Simulation summary

With r2SCAN on HSE06 geometries, we obtain for Sc on Hf's site next to interstitial H in HfO2 (space group Pca21) (charge -1, spin 1/2, about C1 symmetry, nucleus: O with 1 H at 1.03 Å, 1 Sc at 2.14 Å and 2 Hf at 2.18 to 2.30 Å, 1.03 Å from the atom with the most spin) (remark: this charge is never the stable one; the electron may be partly the host's own; in a test radical the isotropic part was over 25% off the all-electron value) a Fermi contact hyperfine coupling a_iso of ¹⁷O of -98.8 MHz and an anisotropic ¹⁷O hyperfine coupling constant b (A∥ = a + 2b) of -15.4 MHz. Calculations on Hf on the Zr site neighboring an O self-interstitial in baddeleyite (ZrO2) (charge +1, spin 1/2, about C1 symmetry, nucleus: O with 1 Hf at 2.05 Å, 2 Zr at 2.09 to 2.15 Å and 1 O at 2.32 Å, 2.32 Å from the atom with the most spin) with HSE (remark: this charge is never the stable one) yield a Fermi contact hyperfine coupling a_iso of ¹⁷O of -20.8 MHz, an anisotropic ¹⁷O hyperfine coupling constant b (A∥ = a + 2b) of -16.0 MHz, a ¹⁷O quadrupolar coupling constant C_Q of 1.10 MHz, a quadrupole asymmetry parameter of 0.18, a spin density integrated over the atom's Voronoi cell of 0.092 electrons and a net s-electron spin within the atom's projector augmented-wave sphere of 0.003 electrons. Calculations on Hf on Al's site next to Si on Al's site in α-Al2O3 (space group R-3c) (charge +1, spin 1/2, about C3 symmetry, nucleus: O with 4 Al at 1.86 to 1.98 Å, 4.95 Å from the atom with the most spin, mean of 3 alike) with PBEsol on HSE06 geometries (remark: this charge is never the stable one) yield a Fermi contact hyperfine coupling a_iso of ¹⁷O of -3.95 MHz, an anisotropic ¹⁷O hyperfine coupling constant b (A∥ = a + 2b) of -0.87 MHz, a ¹⁷O quadrupolar coupling constant C_Q of 2.75 MHz and a spin density integrated over the atom's Voronoi cell of 0.005 electrons. With PBEsol on HSE06 geometries, we obtain for Sb on the Ga site in beta-Ga2O3 (space group C2/m) (charge +1, spin 1/2, on the Ga site with 6 O at a mean 2.00 Å, about Cs symmetry, nucleus: O with 3 Ga at 1.89 to 2.15 Å and 1 Sb at 2.09 Å, 2.09 Å from the atom with the most spin) (remark: this charge is never the stable one) a Fermi contact hyperfine coupling a_iso of ¹⁷O of -73.1 MHz, an anisotropic ¹⁷O hyperfine coupling constant b (A∥ = a + 2b) of -10.9 MHz and a spin density integrated over the atom's Voronoi cell of 0.073 electrons. With r2SCAN on HSE06 geometries, we obtain for Hf on the La site neighboring Hf on the La site in hexagonal La2O3 (space group P-3m1) (charge -1, spin 1/2, about C1 symmetry, nucleus: O with 4 La at 2.31 to 2.57 Å, part of the defect, 5.09 Å from the atom with the most spin) (remark: this charge is never the stable one; the cell is far too small for this state; in a test radical the isotropic part was over 25% off the all-electron value) a Fermi contact hyperfine coupling a_iso of ¹⁷O of -2.23 MHz and an anisotropic ¹⁷O hyperfine coupling constant b (A∥ = a + 2b) of -0.16 MHz. Calculations on Mg on the Hf site neighboring a vacancy on the O sublattice in ordered Hf0.5Zr0.5O2 (space group Pc) (polar orthorhombic phase, Hf and Zr in alternate (001) planes, charge -1, spin 1/2, on the O site with 2 Hf and 1 Zr at a mean 2.11 Å, about C1 symmetry, nucleus: O with 1 Hf at 2.01 Å, 1 Zr at 2.10 Å and 1 Mg at 2.12 Å, 3.14 Å from the atom with the most spin) with DD-PBE0 on HSE06 geometries yield a Fermi contact hyperfine coupling a_iso of ¹⁷O of -22.0 MHz, an anisotropic ¹⁷O hyperfine coupling constant b (A∥ = a + 2b) of -2.98 MHz, a ¹⁷O quadrupolar coupling constant C_Q of 0.85 MHz and a spin density integrated over the atom's Voronoi cell of 0.041 electrons. With PBEsol on HSE06 geometries, we obtain for F on the O site neighboring Hf on the Si site in alpha-quartz SiO2 (space group P3_221) (charge 0, spin 1/2, about C1 symmetry, nucleus: O with 1 Si at 1.60 Å and 1 Hf at 1.91 Å, 4.58 Å from the atom with the most spin) (remark: this charge is never the stable one) a Fermi contact hyperfine coupling a_iso of ¹⁷O of -17.3 MHz, an anisotropic ¹⁷O hyperfine coupling constant b (A∥ = a + 2b) of -3.55 MHz, a ¹⁷O quadrupolar coupling constant C_Q of -2.72 MHz and a spin density integrated over the atom's Voronoi cell of 0.022 electrons. With PBEsol on HSE06 geometries, we obtain for Al on the Ge site neighboring N on the O site in hexagonal GeO2 (charge 0, spin 1, about C1 symmetry, nucleus: O with 1 Al at 1.71 Å and 1 Ge at 1.71 Å, 2.82 Å from the atom with the most spin) a Fermi contact hyperfine coupling a_iso of ¹⁷O of -3.10 MHz, an anisotropic ¹⁷O hyperfine coupling constant b (A∥ = a + 2b) of -3.89 MHz, a ¹⁷O quadrupolar coupling constant C_Q of -5.60 MHz and a spin density integrated over the atom's Voronoi cell of 0.047 electrons. Calculations on Co on the Mg site in rocksalt MgO (charge +2, spin 1/2, about D3d symmetry, nucleus: O with 6 Mg at 2.09 to 2.12 Å, 3.62 Å from the atom with the most spin, mean of 2 alike) with r2SCAN on HSE06 geometries (remark: in a test radical the isotropic part was over 25% off the all-electron value) yield a Fermi contact hyperfine coupling a_iso of ¹⁷O of -2.36 MHz and an anisotropic ¹⁷O hyperfine coupling constant b (A∥ = a + 2b) of -1.52 MHz.